According to r2SCAN meta-GGA, Ta2NbMn3 intermetallic (P4/mmm, #123) has an interband ε2 (3 eV) of 28 and an interband ε2 (5 eV) of 16.

At the r²SCAN+rVV10 level, strontium trisulfide (SrS3) (Aea2, #41) shows a gap slope with pressure of -36.5 meV/GPa, a calculated gap slope with log volume of 1.31 eV, a calculated least direct gap slope with log volume of 1.31 eV and a hydrostatic bulk modulus of 36.0 GPa.